Simulation summary

Formula; Space group; Method; Result
TiIn2CsI6; Cm; r²SCAN+U+rVV10; "nearest-neighbour Ti–I distance 2.69 Å; smallest indium–indium separation d_min 3.24 Å; nearest-neighbour Cs–I distance 3.94 Å"
Cs2TcIBr5; I4mm; r²SCAN+rVV10; "nearest-neighbour Tc–Br distance 2.53 Å; nearest-neighbour Tc–I distance 2.72 Å; nearest-neighbour Cs–Br distance 3.80 Å"
BiGa2Pd8; C2/m; r²SCAN; "nearest-neighbour Pd–Ga distance 2.50 Å; nearest-neighbour Pd–Bi distance 2.72 Å"
Ba2Zn3InAl4; P-4m2; r²SCAN; "nearest-neighbour Zn–Al distance 2.67 Å; nearest-neighbour In–Al distance 2.76 Å; nearest-neighbour Ba–Al distance 3.46 Å"